ZnGaInO4 (P2/m, No. 10), Zn antisite on the Ga site (Zn_Ga), no cation disorder, lowest-energy defect geometry at each charge
functional: hybrid DFT (HSE06)
remark: not checked against measurements
ΔE_form at ε_vol = -1.5% (hydrostatic), q = -1, EF at VBM: 30 meV
ΔE_form at ε_vol = +1.5% (hydrostatic), q = -1, EF at VBM: -33 meV
formation energy at -2% (001) biaxial strain relative to the unstrained crystal, charge state -1, Fermi level at the valence band maximum: 180 meV
formation energy at +2% (001) biaxial strain relative to the unstrained crystal, charge state -1, Fermi level at the valence band maximum: -168 meV
ΔEf (q = -1, EF = E_VBM) at -1% strain under uniaxial stress along [100]: 11 meV
ΔEf (q = -1, EF = E_VBM) at +1% strain under uniaxial stress along [100]: -11 meV

diamond cubic Si (Fd-3m, No. 227), Na–Zn defect pair (Na_i–Zn_Si), global-minimum configuration found for each charge state
functional: hybrid DFT (HSE06)
ΔE_form at ε_vol = -1.5% (hydrostatic), q = -1, EF at VBM: 150 meV
ΔE_form at ε_vol = +1.5% (hydrostatic), q = -1, EF at VBM: -148 meV
change in defect formation energy at -2% biaxial strain in the (001) plane, most favorable orientation, charge state -1, Fermi level at the VBM: 158 meV
change in defect formation energy at +2% biaxial strain in the (001) plane, most favorable orientation, charge state -1, Fermi level at the VBM: -414 meV
E_form(ε = -1%) − E_form(ε = 0), uniaxial σ ∥ [110], q = -1, EF = EV, lowest-energy orientation: -18 meV
E_form(ε = +1%) − E_form(ε = 0), uniaxial σ ∥ [110], q = -1, EF = EV, lowest-energy orientation: -100 meV

L12 Al3Sc (Pm-3m), Nb on Sc's site
functional: DFT (PBEsol)
remark: not checked against measurements
ΔEf at a hydrostatic volume change ΔV/V0 = -1.5%: -56 meV
ΔEf at a hydrostatic volume change ΔV/V0 = +1.5%: 56 meV
strain-induced change in formation energy, (001) biaxial strain of -2%: -128 meV
strain-induced change in formation energy, (001) biaxial strain of +2%: 106 meV
ΔE^f (σ ∥ [100], ε = -1%): -26 meV
ΔE^f (σ ∥ [100], ε = +1%): 22 meV

MgO (Fm-3m, No. 225), F incorporated on the O sublattice (F_O), global-minimum configuration found for each charge state
functional: hybrid DFT (HSE06)
remark: not checked against measurements
ΔE_form at ε_vol = -1.5% (hydrostatic), q = +1, EF at VBM: 32 meV
ΔE_form at ε_vol = +1.5% (hydrostatic), q = +1, EF at VBM: -32 meV
formation energy at -2% (001) biaxial strain relative to the unstrained crystal, charge state +1, Fermi level at the valence band maximum: 104 meV
formation energy at +2% (001) biaxial strain relative to the unstrained crystal, charge state +1, Fermi level at the valence band maximum: -34 meV
ΔEf (q = +1, EF = E_VBM) at -1% strain under uniaxial stress along [110]: 46 meV
ΔEf (q = +1, EF = E_VBM) at +1% strain under uniaxial stress along [110]: 31 meV

rutile GeO2 (P42/mnm, No. 136), W incorporated on the Ge sublattice (W_Ge), global-minimum configuration found for each charge state
functional: hybrid DFT (HSE06)
remark: not checked against measurements
ΔE_form at ε_vol = -1.5% (hydrostatic), q = +2, EF at VBM: 165 meV
ΔE_form at ε_vol = +1.5% (hydrostatic), q = +2, EF at VBM: -160 meV
formation energy at -2% (001) biaxial strain relative to the unstrained crystal, charge state +2, Fermi level at the valence band maximum: 259 meV
formation energy at +2% (001) biaxial strain relative to the unstrained crystal, charge state +2, Fermi level at the valence band maximum: -281 meV
ΔEf (q = +2, EF = E_VBM) at -1% strain under uniaxial stress along [100]: 22 meV
ΔEf (q = +2, EF = E_VBM) at +1% strain under uniaxial stress along [100]: -51 meV

sinoite (Si2N2O), C incorporated on the N sublattice (C_N), global-minimum configuration found for each charge state
functional: hybrid DFT (HSE06)
remark: not checked against measurements
ΔE_form at ε_vol = -1.5% (hydrostatic), q = -1, EF at VBM: 95 meV
ΔE_form at ε_vol = +1.5% (hydrostatic), q = -1, EF at VBM: -94 meV
formation energy at -2% (001) biaxial strain relative to the unstrained crystal, charge state -1, Fermi level at the valence band maximum: 198 meV
formation energy at +2% (001) biaxial strain relative to the unstrained crystal, charge state -1, Fermi level at the valence band maximum: -185 meV
ΔEf (q = -1, EF = E_VBM) at -1% strain under uniaxial stress along [100]: 30 meV
ΔEf (q = -1, EF = E_VBM) at +1% strain under uniaxial stress along [100]: -35 meV

alpha-GaN, Li–F defect pair (Li_Ga–F_N), global-minimum configuration found for each charge state
functional: hybrid DFT (HSE06)
remark: not checked against measurements
ΔE_form at ε_vol = -1.5% (hydrostatic), q = +1, EF at VBM: 106 meV
ΔE_form at ε_vol = +1.5% (hydrostatic), q = +1, EF at VBM: -116 meV
formation energy at -2% (001) biaxial strain relative to the unstrained crystal, charge state +1, Fermi level at the valence band maximum: 320 meV
formation energy at +2% (001) biaxial strain relative to the unstrained crystal, charge state +1, Fermi level at the valence band maximum: -251 meV
E_form(ε = -1%) − E_form(ε = 0), uniaxial σ ∥ [100], q = +1, EF = EV, lowest-energy orientation: 90 meV
E_form(ε = +1%) − E_form(ε = 0), uniaxial σ ∥ [100], q = +1, EF = EV, lowest-energy orientation: -36 meV

monoclinic Ga2O3, Pt incorporated on the Ga sublattice (Pt_Ga), global-minimum configuration found for each charge state
functional: hybrid DFT (HSE06)
remark: the supercell may bias an open shell's anisotropy; not checked against measurements
hydrostatic strain-induced shift in formation energy for charge state q = 0 at ΔV/V = -1.5%: 103 meV
hydrostatic strain-induced shift in formation energy for charge state q = 0 at ΔV/V = +1.5%: -100 meV
formation energy at -2% (001) biaxial strain relative to the unstrained crystal, q = 0: 210 meV
formation energy at +2% (001) biaxial strain relative to the unstrained crystal, q = 0: -219 meV
change in defect formation energy at -1% strain under uniaxial stress along [100], charge state 0: -1 meV
change in defect formation energy at +1% strain under uniaxial stress along [100], charge state 0: 2 meV

α-Al2O3 (R-3c, No. 167), O-site vacancy (V_O), global-minimum configuration found for each charge state
functional: hybrid DFT (HSE06)
remark: not checked against measurements
hydrostatic strain-induced shift in formation energy for charge state q = 0 at ΔV/V = -1.5%: -29 meV
hydrostatic strain-induced shift in formation energy for charge state q = 0 at ΔV/V = +1.5%: 22 meV
formation energy at -2% (001) biaxial strain relative to the unstrained crystal, q = 0: -81 meV
formation energy at +2% (001) biaxial strain relative to the unstrained crystal, q = 0: 33 meV
formation enthalpy change of the defect in charge state 0 with uniaxial loading along [100] to -1% strain, preferred orientation: -21 meV
formation enthalpy change of the defect in charge state 0 with uniaxial loading along [100] to +1% strain, preferred orientation: -10 meV

zinc-blende SiGe (F-43m), interstitial vanadium (V, which isn't a vacancy), an ordered alloy, in its lowest form at each charge
functional: hybrid DFT (HSE06)
remark: the spin is unsure; not checked against measurements
hydrostatic strain-induced shift in formation energy for charge state q = 0 at ΔV/V = -1.5%: 30 meV
hydrostatic strain-induced shift in formation energy for charge state q = 0 at ΔV/V = +1.5%: -28 meV
formation enthalpy change of the defect in charge state 0 with uniaxial loading along [110] to -1% strain, preferred orientation: 3 meV

α-quartz SiO2 (P3221, No. 154), P incorporated on the O sublattice (P_O), global-minimum configuration found for each charge state
functional: hybrid DFT (HSE06)
remark: the spin is unsure; the supercell may bias an open shell's anisotropy; not checked against measurements
ΔE_form at ε_vol = -1.5% (hydrostatic), q = +1, EF at VBM: 64 meV
ΔE_form at ε_vol = +1.5% (hydrostatic), q = +1, EF at VBM: -59 meV
formation energy at -2% (001) biaxial strain relative to the unstrained crystal, charge state +1, Fermi level at the valence band maximum: 147 meV
formation energy at +2% (001) biaxial strain relative to the unstrained crystal, charge state +1, Fermi level at the valence band maximum: -125 meV
E_form(ε = -1%) − E_form(ε = 0), uniaxial σ ∥ [100], q = +1, EF = EV, lowest-energy orientation: 7 meV
E_form(ε = +1%) − E_form(ε = 0), uniaxial σ ∥ [100], q = +1, EF = EV, lowest-energy orientation: -69 meV

monoclinic HfO2, Bi incorporated on the Hf sublattice (Bi_Hf), global-minimum configuration found for each charge state
functional: hybrid DFT (HSE06)
remark: not checked against measurements
ΔE_form at ε_vol = -1.5% (hydrostatic), q = -1, EF at VBM: 237 meV
ΔE_form at ε_vol = +1.5% (hydrostatic), q = -1, EF at VBM: -233 meV
formation energy at -2% (001) biaxial strain relative to the unstrained crystal, charge state -1, Fermi level at the valence band maximum: 469 meV
formation energy at +2% (001) biaxial strain relative to the unstrained crystal, charge state -1, Fermi level at the valence band maximum: -441 meV
ΔEf (q = -1, EF = E_VBM) at -1% strain under uniaxial stress along [100]: 103 meV
ΔEf (q = -1, EF = E_VBM) at +1% strain under uniaxial stress along [100]: -108 meV

diamond (C), divacancy (V2) (V_C–V_C), global-minimum configuration found for each charge state
functional: hybrid DFT (HSE06)
remark: the spin is unsure
hydrostatic strain-induced shift in formation energy for charge state q = 0 at ΔV/V = -1.5%: -19 meV
hydrostatic strain-induced shift in formation energy for charge state q = 0 at ΔV/V = +1.5%: -8 meV
strain-induced change in formation energy of the defect in charge state 0, most favourable orientation, (001) biaxial strain of +2%: -316 meV
formation enthalpy change of the defect in charge state 0 with uniaxial loading along [110] to -1% strain, preferred orientation: -145 meV
formation enthalpy change of the defect in charge state 0 with uniaxial loading along [110] to +1% strain, preferred orientation: -123 meV

hcp Co, substitutional Au dopant (Au_Co)
functional: RPBE
remark: this method missed its lab check
ΔEf at a hydrostatic volume change ΔV/V0 = -1.5%: 146 meV
ΔEf at a hydrostatic volume change ΔV/V0 = +1.5%: -139 meV
strain-induced change in formation energy, (001) biaxial strain of -2%: 312 meV
strain-induced change in formation energy, (001) biaxial strain of +2%: -278 meV
ΔE^f (σ ∥ [100], ε = -1%): 43 meV
ΔE^f (σ ∥ [100], ε = +1%): -39 meV

alpha-Ge, substitutional Sn dopant (Sn_Ge), global-minimum configuration found for each charge state
functional: hybrid DFT (HSE06)
hydrostatic strain-induced shift in formation energy for charge state q = 0 at ΔV/V = -1.5%: 74 meV
hydrostatic strain-induced shift in formation energy for charge state q = 0 at ΔV/V = +1.5%: -71 meV
formation energy at -2% (001) biaxial strain relative to the unstrained crystal, q = 0: 129 meV
formation energy at +2% (001) biaxial strain relative to the unstrained crystal, q = 0: -123 meV
change in defect formation energy at -1% strain under uniaxial stress along [110], charge state 0: 31 meV
change in defect formation energy at +1% strain under uniaxial stress along [110], charge state 0: -31 meV

wurtzite AlN, nitrogen–aluminum divacancy (V_N–V_Al), global-minimum configuration found for each charge state
functional: hybrid DFT (HSE06)
remark: not checked against measurements
hydrostatic strain-induced shift in formation energy for charge state q = 0 at ΔV/V = -1.5%: 156 meV
hydrostatic strain-induced shift in formation energy for charge state q = 0 at ΔV/V = +1.5%: -174 meV
formation energy at -2% (001) biaxial strain relative to the unstrained crystal, q = 0: 334 meV
formation energy at +2% (001) biaxial strain relative to the unstrained crystal, q = 0: -547 meV
formation enthalpy change of the defect in charge state 0 with uniaxial loading along [100] to -1% strain, preferred orientation: 60 meV
formation enthalpy change of the defect in charge state 0 with uniaxial loading along [100] to +1% strain, preferred orientation: -107 meV